hydroxyl-covered monoclinic HfO2(-111) with OH densities of 2.3 nm⁻² (terminal) and 2.3 nm⁻² (bridging), surface Hf atom (bonded to 7 O; 1.8 Å below the adsorbate-free surface's top heavy atom) beside reacted BuPO3H2 (split into C4H10O3P (on Hf) and H (on O)), adsorbed at an areal density of 0.76/nm² by r²SCAN ΔSCF on r²SCAN+rVV10 geometries (remark: its lab check passed, but had no case like this; its calibration, in a metal, may not carry over; other products may be lower; less sure for a transition metal in a compound) -> Hf 4f7/2 binding energy (referenced to the vacuum level of the adsorbate-free surface, calibrated to one measured line) 21.47 eV